DFT results

r2SCAN+rVV10 gives perovskite-type BaTiO$_{3}$ in which neodymium replaces 6 of the barium atoms and aluminum replaces 6 of the titanium atoms in 8 formula units (one quasi-random cell, stress-free) (remark: not checked against measurements) a formation energy relative to 0.25 perovskite BaTiO$_{3}$ + 0.75 perovskite NdAlO$_{3}$ of 173.1 meV per formula unit.